First-principles data

HSE06 with charged-cell correction predicts that 4H-SiC, doped with 10^18.35 cm⁻³ Al, grown at 1200 °C with anion share 1 has a thermal ionisation energy of the acceptor of 0.213 eV.
Our DFT code (r2SCAN) predicts that Cu2O doped to 10^16.1 cm⁻³ with sodium and grown at 1100 °C with the anion chemical potential a fraction 1 of the way from the anion-poor to the anion-rich limit has a thermal ionisation energy of the acceptor of 0.145 eV and a decimal logarithm of the compensation charge density in cm⁻³ of 17.31.
VASP (PBEsol) gives Be-doped cubic BN (10^17.1 cm⁻³) grown at 1000 °C with an anion share of 0.1 a thermal ionisation energy of the acceptor of 0.174 eV.
HSE (33% exact exchange) with Kumagai-Oba correction predicts that ZnTe doped to 10^19.66 cm⁻³ with phosphorus and grown at 1000 °C with the anion chemical potential a fraction 0.22 of the way from the anion-poor to the anion-rich limit has a thermal ionisation energy of the acceptor of 0.0447 eV.
HSE06 defect energies with PBEsol spin-orbit shift gives cadmium-doped GaSe containing 30 mol% InSe, with a dopant concentration of 10^16.15 cm⁻³, grown at 510 °C and anion share 1 a thermal ionisation energy of the acceptor of 0.221 eV.
VASP (PBEsol with hybrid band edges) predicts that beryllium-doped GaN (10^19 cm⁻³) codoped with indium (10^19 cm⁻³) and grown at T = 700 °C with anion share 1 has a thermal ionisation energy of the acceptor of 0.406 eV.
HSE (33% exact exchange) with charged-cell correction gives (Be, Te)-codoped GaAs (10^19.85 and 10^18.8 cm⁻³, respectively) grown at 1000 °C with anion share 0.65 under a hydrogen partial pressure of 10^−1 bar and post-annealed at 475 °C a thermal ionisation energy of the acceptor of 0.0205 eV.
HSE06 with PBEsol spin-orbit shift predicts that MoS2 with 50% WS2, doped with 10^20.63 cm⁻³ Nb, grown at 900 °C with anion share 0.85 and 10^−3.5 bar of hydrogen, annealed at 425 °C (remark: hydrogen from H2 or its compound with the anion, whichever gives it the lower chemical potential) has a thermal ionisation energy of the acceptor of 0.172 eV.